Simulation summary

Q: What does r2SCAN with a full core hole give for an O atom (of a hydroxyl; neighbours In at 2.16 Å (which has 6 O), In at 2.22 Å (5 O), Zn at 2.28 Å (5 O); H at 0.964 Å; 0.96 Å from the defect) at interstitial H (charge +1; as a hydroxyl; nearest metals In at 2.7 Å, In at 2.8 Å, Zn at 2.8 Å, Zn at 2.8 Å and Ga at 3.1 Å) in a-InGaZnO (In:Ga:Zn = 2:1:3) (1 eV broadening applied, energy calibrant: measured ZnO peak) (remark: such values missed their lab check; a learned potential made the glass; includes a lasting rearrangement of the glass)?
A: The onset of the O K-edge absorption (where the cross-section reaches 0.25 Mb) is 533.28 eV, the centroid of the O K-edge absorption (over 528 to 548 eV) is 539.24 eV, the peak energy of the O K-edge absorption (1st of 2 peaks) is 534.9 eV and the peak energy of the O K-edge absorption (2nd of 2 peaks) is 539.8 eV.

Task: estimate the LAK with a full core hole on r2SCAN geometries result for an O atom (of a hydroxyl; neighbours Zn at 1.99 Å (which has 4 O), Zn at 2.04 Å (4 O), Zn at 2.16 Å (5 O); H at 1.024 Å; 1.02 Å from the defect) at interstitial H (charge +1; as a hydroxyl; nearest metals Zn at 2.2 Å, Zn at 2.4 Å, Zn at 2.5 Å, Zn at 2.6 Å and Zn at 3.0 Å) in amorphous In-Zn-O with In:Zn = 1:5 (1 eV broadening applied, energy calibrant: measured ZnO peak) (remark: such values missed their lab check; a learned potential made the glass; includes a lasting rearrangement of the glass).
Answer: onset of the O K-edge absorption (where the cross-section reaches 0.25 Mb) 533.14 eV, centroid of the O K-edge absorption (over 528 to 548 eV) 539.55 eV, peak energy of the O K-edge absorption (1st of 2 peaks) 535.0 eV and peak energy of the O K-edge absorption (2nd of 2 peaks) 539.8 eV

Task: estimate the LAK with a full core hole on r2SCAN geometries result for an O atom (neighbours Ga at 1.82 Å (which has 4 O), Zn at 1.95 Å (4 O), In at 2.09 Å (3 O); 2.6 Å from the defect) at an O vacancy (charge 0; the missing O was bonded to 1 In and 3 Zn; nearest metals In at 1.4 Å, Zn at 1.7 Å, Zn at 2.1 Å, Zn at 2.4 Å and Ga at 3.7 Å) in a-InGaZnO4 obtained at a quenching rate of 270 K ps⁻¹ (1 eV broadening applied, energy calibrant: measured ZnO peak) (remark: such values missed their lab check; a learned potential made the glass).
Answer: onset of the O K-edge absorption (where the cross-section reaches 0.25 Mb) 531.76 eV, centroid of the O K-edge absorption (over 528 to 548 eV) 538.59 eV, peak energy of the O K-edge absorption (1st of 3 peaks) 534.9 eV, peak energy of the O K-edge absorption (2nd of 3 peaks) 541.6 eV and peak energy of the O K-edge absorption (3rd of 3 peaks) 546.6 eV

Task: estimate the r2SCAN with half a core hole result for an O atom (neighbours Ga at 1.90 Å (which has 4 O), Ga at 2.00 Å (5 O), Zn at 2.03 Å (4 O), Zn at 2.09 Å (4 O)) in amorphous Ga-Zn oxide (Ga:Zn = 1:2) (defect-free, quenched sample 4, 1 eV broadening, energy scale calibrated to ZnO's measured peak) (remark: such values missed their lab check; a learned potential made the glass).
Answer: onset of the O K-edge absorption (where the cross-section reaches 0.25 Mb) 532.38 eV, centroid of the O K-edge absorption (over 528 to 548 eV) 539.26 eV, peak energy of the O K-edge absorption (1st of 3 peaks) 534.5 eV, peak energy of the O K-edge absorption (2nd of 3 peaks) 537.9 eV and peak energy of the O K-edge absorption (3rd of 3 peaks) 540.7 eV

Q: What does r2SCAN with half a core hole give for an O atom (neighbours Ga at 1.84 Å (which has 4 O), Ga at 1.88 Å (5 O), Ga at 2.07 Å (5 O)) in amorphous In-Ga-O with In:Ga = 1:5 (no defects, quench #1, broadening = 1 eV, energy calibrated to expt. ZnO peak) (remark: such values missed their lab check; a learned potential made the glass)?
A: The onset of the O K-edge absorption (where the cross-section reaches 0.25 Mb) is 532.75 eV, the centroid of the O K-edge absorption (over 528 to 548 eV) is 539.35 eV, the peak energy of the O K-edge absorption (1st of 4 peaks) is 534.6 eV, the peak energy of the O K-edge absorption (2nd of 4 peaks) is 536.2 eV, the peak energy of the O K-edge absorption (3rd of 4 peaks) is 539.9 eV and the peak energy of the O K-edge absorption (4th of 4 peaks) is 545.0 eV.

Q: What does r2SCAN with half a core hole give for an O atom (neighbours Ga at 1.91 Å (which has 5 O), Ga at 1.92 Å (6 O), Ga at 1.96 Å (6 O)) in a-InGaZnO (In:Ga:Zn = 2:3:1) (no defects, quench #4, broadening = 1 eV, energy calibrated to expt. ZnO peak) (remark: such values missed their lab check; a learned potential made the glass)?
A: The onset of the O K-edge absorption (where the cross-section reaches 0.25 Mb) is 533.08 eV, the centroid of the O K-edge absorption (over 528 to 548 eV) is 539.48 eV, the peak energy of the O K-edge absorption (1st of 3 peaks) is 534.6 eV, the peak energy of the O K-edge absorption (2nd of 3 peaks) is 538.9 eV and the peak energy of the O K-edge absorption (3rd of 3 peaks) is 541.8 eV.

Task: estimate the LAK with a full core hole on r2SCAN geometries result for an O atom (neighbours Ga at 1.79 Å (which has 4 O), In at 2.05 Å (5 O), In at 2.22 Å (6 O)) in a-InGaZnO (In:Ga:Zn = 4:1:1) (no defects, quench #5, broadening = 1 eV, energy calibrated to expt. ZnO peak) (remark: such values missed their lab check; a learned potential made the glass).
Answer: onset of the O K-edge absorption (where the cross-section reaches 0.25 Mb) 531.86 eV, centroid of the O K-edge absorption (over 528 to 548 eV) 538.68 eV, peak energy of the O K-edge absorption (1st of 4 peaks) 533.7 eV, peak energy of the O K-edge absorption (2nd of 4 peaks) 535.2 eV, peak energy of the O K-edge absorption (3rd of 4 peaks) 537.0 eV and peak energy of the O K-edge absorption (4th of 4 peaks) 545.3 eV

Q: What does LAK with a full core hole on r2SCAN geometries give for an O atom (neighbours Ga at 1.88 Å (which has 4 O), In at 2.22 Å (6 O), In at 2.23 Å (6 O), In at 2.35 Å (6 O)) in a-InGaZnO (In:Ga:Zn = 3:2:1) (no defects, quench #1, broadening = 1 eV, energy calibrated to expt. ZnO peak) (remark: such values missed their lab check; a learned potential made the glass)?
A: The onset of the O K-edge absorption (where the cross-section reaches 0.25 Mb) is 532.11 eV, the centroid of the O K-edge absorption (over 528 to 548 eV) is 538.17 eV, the peak energy of the O K-edge absorption (1st of 2 peaks) is 534.1 eV and the peak energy of the O K-edge absorption (2nd of 2 peaks) is 538.6 eV.

Task: estimate the LAK with a full core hole on r2SCAN geometries result for an O atom (neighbours In at 2.00 Å (which has 5 O), In at 2.08 Å (6 O), In at 2.11 Å (5 O)) in a-In2O3 (no defects, quench #7, broadening = 1 eV, energy calibrated to expt. ZnO peak) (remark: such values missed their lab check; a learned potential made the glass).
Answer: onset of the O K-edge absorption (where the cross-section reaches 0.25 Mb) 531.37 eV, centroid of the O K-edge absorption (over 528 to 548 eV) 538.46 eV, peak energy of the O K-edge absorption (1st of 3 peaks) 532.8 eV, peak energy of the O K-edge absorption (2nd of 3 peaks) 536.4 eV and peak energy of the O K-edge absorption (3rd of 3 peaks) 541.4 eV

Q: What does r2SCAN with a full core hole give for an O atom (of a hydroxyl; neighbours Ga at 2.11 Å (which has 6 O), In at 2.18 Å (6 O), In at 2.51 Å (6 O); H at 1.008 Å; 1.01 Å from the defect) at interstitial H (charge +1; as a hydroxyl; nearest metals Ga at 2.5 Å, In at 2.5 Å, In at 2.6 Å, Ga at 2.7 Å and In at 2.8 Å) in amorphous In-Ga-Zn oxide (In:Ga:Zn = 4:2:3) (1 eV broadening, energy scale calibrated to ZnO's measured peak) (remark: such values missed their lab check; a learned potential made the glass)?
A: The onset of the O K-edge absorption (where the cross-section reaches 0.25 Mb) is 532.97 eV, the centroid of the O K-edge absorption (over 528 to 548 eV) is 539.31 eV, the peak energy of the O K-edge absorption (1st of 2 peaks) is 535.2 eV and the peak energy of the O K-edge absorption (2nd of 2 peaks) is 539.8 eV.

Q: What does r2SCAN with a full core hole give for an O atom (neighbours Ga at 1.82 Å (which has 4 O), Ga at 1.95 Å (5 O), Ga at 1.98 Å (5 O)) in amorphous In-Ga-Zn oxide (In:Ga:Zn = 1:2:1) (defect-free, quenched sample 8, 1 eV broadening, energy scale calibrated to ZnO's measured peak) (remark: such values missed their lab check; a learned potential made the glass)?
A: The onset of the O K-edge absorption (where the cross-section reaches 0.25 Mb) is 532.66 eV, the centroid of the O K-edge absorption (over 528 to 548 eV) is 538.85 eV, the peak energy of the O K-edge absorption (1st of 4 peaks) is 534.9 eV, the peak energy of the O K-edge absorption (2nd of 4 peaks) is 536.5 eV, the peak energy of the O K-edge absorption (3rd of 4 peaks) is 538.6 eV and the peak energy of the O K-edge absorption (4th of 4 peaks) is 544.8 eV.

Q: What does r2SCAN with a full core hole give for an O atom (neighbours Ga at 1.86 Å (which has 4 O), Zn at 1.99 Å (4 O), Zn at 2.00 Å (4 O), Zn at 2.09 Å (4 O)) in amorphous Ga-Zn-O with Ga:Zn = 2:1 (no defects, quench #1, broadening = 1 eV, energy calibrated to expt. ZnO peak) (remark: such values missed their lab check; a learned potential made the glass)?
A: The onset of the O K-edge absorption (where the cross-section reaches 0.25 Mb) is 532.78 eV, the centroid of the O K-edge absorption (over 528 to 548 eV) is 538.45 eV, the peak energy of the O K-edge absorption (1st of 3 peaks) is 535.0 eV, the peak energy of the O K-edge absorption (2nd of 3 peaks) is 538.0 eV and the peak energy of the O K-edge absorption (3rd of 3 peaks) is 544.9 eV.

Task: estimate the r2SCAN with half a core hole result for an O atom (neighbours Zn at 1.96 Å (which has 4 O), In at 2.12 Å (6 O), In at 2.22 Å (6 O), In at 2.32 Å (5 O); 2.15 Å from the defect) at an O vacancy (charge 0; the missing O was bonded to 3 In and 1 Zn; nearest metals In at 1.8 Å, Zn at 2.1 Å, In at 2.3 Å, In at 2.3 Å and Ga at 3.3 Å) in amorphous In-Ga-Zn oxide (In:Ga:Zn = 2:1:1) (1 eV broadening, energy scale calibrated to ZnO's measured peak) (remark: such values missed their lab check; a learned potential made the glass).
Answer: onset of the O K-edge absorption (where the cross-section reaches 0.25 Mb) 530.82 eV, centroid of the O K-edge absorption (over 528 to 548 eV) 538.61 eV, peak energy of the O K-edge absorption (1st of 3 peaks) 532.9 eV, peak energy of the O K-edge absorption (2nd of 3 peaks) 541.3 eV and peak energy of the O K-edge absorption (3rd of 3 peaks) 546.1 eV

Task: estimate the LAK with a full core hole on r2SCAN geometries result for an O atom (neighbours Ga at 1.90 Å (which has 5 O), Ga at 1.99 Å (4 O), In at 2.13 Å (6 O), In at 2.43 Å (6 O); 2.79 Å from the defect) at an O vacancy (charge +2; the missing O was bonded to 1 In and 2 Ga; nearest metals Ga at 2.3 Å, Ga at 2.4 Å, In at 2.4 Å, Ga at 3.1 Å and Ga at 3.1 Å) in amorphous In-Ga oxide (In:Ga = 2:1) (1 eV broadening, energy scale calibrated to ZnO's measured peak) (remark: such values missed their lab check; a learned potential made the glass; the structure isn't a minimum in HSE06; includes a lasting rearrangement of the glass).
Answer: onset of the O K-edge absorption (where the cross-section reaches 0.25 Mb) 531.24 eV, centroid of the O K-edge absorption (over 528 to 548 eV) 538.85 eV, peak energy of the O K-edge absorption (1st of 4 peaks) 532.4 eV, peak energy of the O K-edge absorption (2nd of 4 peaks) 534.6 eV, peak energy of the O K-edge absorption (3rd of 4 peaks) 540.6 eV and peak energy of the O K-edge absorption (4th of 4 peaks) 546.9 eV

Q: What does LAK with a full core hole on r2SCAN geometries give for an O atom (neighbours Ga at 1.83 Å (which has 5 O), Ga at 1.93 Å (6 O), Zn at 2.10 Å (4 O), Ga at 2.12 Å (5 O); 3.88 Å from the defect) at an O vacancy (charge +2; the missing O was bonded to 1 In, 1 Ga and 1 Zn; nearest metals Zn at 2.2 Å, In at 2.4 Å, Ga at 2.7 Å, Ga at 3.2 Å and Ga at 3.8 Å) in amorphous In-Ga-Zn oxide (In:Ga:Zn = 1:4:1) (1 eV broadening, energy scale calibrated to ZnO's measured peak) (remark: such values missed their lab check; a learned potential made the glass)?
A: The onset of the O K-edge absorption (where the cross-section reaches 0.25 Mb) is 532.68 eV, the centroid of the O K-edge absorption (over 528 to 548 eV) is 539.21 eV, the peak energy of the O K-edge absorption (1st of 3 peaks) is 535.3 eV, the peak energy of the O K-edge absorption (2nd of 3 peaks) is 541.3 eV and the peak energy of the O K-edge absorption (3rd of 3 peaks) is 544.6 eV.

Q: What does LAK with a full core hole on r2SCAN geometries give for an O atom (neighbours In at 2.09 Å (which has 6 O), In at 2.09 Å (6 O), In at 2.13 Å (6 O)) in amorphous In-Zn-O with In:Zn = 5:1 (no defects, quench #1, broadening = 1 eV, energy calibrated to expt. ZnO peak) (remark: such values missed their lab check; a learned potential made the glass)?
A: The onset of the O K-edge absorption (where the cross-section reaches 0.25 Mb) is 531.27 eV, the centroid of the O K-edge absorption (over 528 to 548 eV) is 537.96 eV, the peak energy of the O K-edge absorption (1st of 2 peaks) is 533.1 eV and the peak energy of the O K-edge absorption (2nd of 2 peaks) is 537.4 eV.